First-principles data

GGA-PBEsol run on Co2Ni3 [I4/mmm], (101) slab, thickness t = 9.7 Å finished: net spin moment = 1.10 μB per atom
r²SCAN run on Fe2PtAu [P4/mmm], (110) slab, thickness t = 7.6 Å finished: net spin moment = 1.66 μB per atom